Simulation summary

Q: What does r²SCAN ΔSCF on r²SCAN+rVV10 geometries give for a C atom (in C8H25N4Ti, which has no bond to the surface; bonded to 3 H and N; one of 8 alike) of reacted Ti(NMe2)4 (turned into C8H25N4Ti (with H from the slab, with no bond to the surface)) on 1 ML H(fcc)/Ru(0001) (θ = 0.99 nm⁻²) (remark: not checked against measurements; other products may be lower)?
A: The initial-state part of the C 1s shift (relative to C bonded to 3 H and N in gaseous Ti(NMe2)4, after adding the adsorbate-free surface's work function) is 2.62 eV.

Task: estimate the r²SCAN ΔSCF result for Al-site C complexed with Al-site Zn (CAl–ZnAl) in α-Al₂O₃ (charge 0, atom: C with 3 O at 1.28 to 1.32 Å, part of the defect) (remark: such values missed their lab check).
Answer: initial-state part of the C 1s shift (relative to C on Al's site at charge +1) -0.50 eV

Q: What does r²SCAN ΔSCF on r²SCAN+rVV10 geometries give for a C atom (in C2F3O2; bonded to 2 O and C) of reacted CF3COOH (split into C2F3O2 (on Zr) and H (on O)) on hydroxylated monoclinic ZrO₂ (1̄11) facet with 4.5 μ-OH groups per nm² (θ = 0.75 nm⁻²) (remark: not checked against measurements; other products may be lower)?
A: The initial-state part of the C 1s shift (relative to C bonded to 2 O and C in gaseous CF3COOH) is -0.53 eV.

Task: estimate the r²SCAN ΔSCF on r²SCAN+rVV10 geometries result for a C atom (bonded to 2 H and 2 C; one of 2 alike) of intact adsorbed (benzene)(1,3-cyclohexadiene)ruthenium on O-covered Mo(110) (0.50 ML, threefold sites, 2×1) (θ = 0.89 nm⁻²) (remark: not checked against measurements; partly dissociated, with a bond stretched by over 18%; at best metastable, as a reacted form is lower).
Answer: initial-state part of the C 1s shift (relative to C bonded to 2 H and 2 C in gaseous Ru(C6H6)(chd), after adding the adsorbate-free surface's work function) 1.74 eV

Task: estimate the r²SCAN ΔSCF on r²SCAN+rVV10 geometries result for a C atom (in CO; bonded to O, and to N and Si of the surface) of reacted CO (turned into CH2NO (with NH2 from the slab, on Si)) on Si(100)(2×1) with 0.5 ML NH₂ and 0.5 ML H paired on each dimer, with NH₂ confined to one side of the row (θ = 0.85 nm⁻²) (remark: not checked against measurements; other products may be lower).
Answer: initial-state part of the C 1s shift (relative to C bonded to O in gaseous CO) -0.62 eV

Task: estimate the r²SCAN ΔSCF on r²SCAN+rVV10 geometries result for a C atom (bonded to H and 2 C; one of 3 alike) of intact adsorbed pyridine on bare NiAl(110) (coverage 1.08 per nm²) (remark: not checked against measurements).
Answer: initial-state part of the C 1s shift (relative to C bonded to H and 2 C in gaseous pyridine, 1.39 and 1.39 Å from its heavy neighbours, after adding the adsorbate-free surface's work function) 1.83 eV

Q: What does r²SCAN ΔSCF on r²SCAN+rVV10 geometries give for a C atom (in C5H5Mg; bonded to H, 2 C and Mg; one of 5 alike) of reacted MgCp2 (split into C5H5Mg (on Cu) and C5H5 (on Cu)) on bare (111)-oriented copper surface (θ = 1.14 nm⁻²) (remark: not checked against measurements; other products may be lower)?
A: The initial-state part of the C 1s shift (relative to C bonded to H, 2 C and Mg in gaseous MgCp2, after adding the adsorbate-free surface's work function) is 0.92 eV.

Q: What does r²SCAN ΔSCF give for Si-site Mg complexed with H at an interstitial site (Mg_Si–Hᵢ) in 4H-SiC (P6₃mc, No. 186) (4H polytype, charge -1, on the Si site with 4 C at 1.88 to 1.89 Å, atom: C with 1 H at 1.09 Å, 3 Si at 1.87 to 1.88 Å and 1 Mg at 2.55 Å, 1.1 Å from the defect) (remark: such values missed their lab check)?
A: The initial-state part of the C 1s shift (relative to the same site in the perfect crystal) is -0.09 eV and the final-state (screening) part of the C 1s shift (relative to the same site in the perfect crystal) is 0.16 eV.